RPBE run on a Si dangling bond (backed by three C) near the interface of SiO2 on the polar faces of 4H-SiC (model 3), 0.6 Å into the 4H-SiC from interface 1, the Si face, (0001), of 4H-SiC against SiO2, total charge 0, reaction: Si• + HF → Si-F + H (remark: one path at one site in one model; the released atom ends up bonded, not free; not checked against measurements) finished: ETS − EIS = 1.11 eV, reverse reaction barrier = 3.32 eV, total-energy change from initial to final state = -2.22 eV
RPBE run on a regular Si-Si bond near the interface of SiO2 on Si0.75Ge0.25(001) strained to Si, 1.5 Å into the Si0.75Ge0.25 from interface 1, total charge 0, reaction: Si-Si + H2O → Si-OH + H-Si (remark: one path at one site in one model; a route with other bond changes is lower; HSE06 and r2SCAN have different tops; not checked against measurements) finished: ETS − EIS = 3.13 eV, reverse reaction barrier = 2.97 eV
HSE run on O vacancy close to the Si(001)/HfSiO4 interface, 7.1 Å into the amorphous HfSiO4 from interface 1, the upper (001) face of Si against HfSiO4, total charge 0, reaction: the O vacancy + H2 → 2 H on its cations (remark: one path at one site in one model; not checked against measurements) finished: ETS − EIS = 0.68 eV, reverse reaction barrier = 1.15 eV, total-energy change from initial to final state = -0.47 eV
LC-ωPBE run on Si dangling bond (backed by two Si and one O) near the interface of SiO2 on Si(001) under 1.5% biaxial compression, 0.7 Å into the Si from interface 2, total charge 0, reaction: Si• + H2 → Si-H + H (remark: one path at one site in one model; the released atom ends up bonded, not free; the same calculation in HSE06 missed its lab check) finished: ETS − EIS = 0.71 eV, reverse reaction barrier = 0.63 eV, total-energy change from initial to final state = 0.08 eV